{"formula": "Pd6RhNi", "sg": "P4/mmm", "xc": "r²SCAN", "magnetic moment [μB/atom]": 0.56}
{"formula": "Au3AgY2", "sg": "P-3m1", "xc": "r²SCAN", "states at the Fermi level [per eV per atom]": 0.54}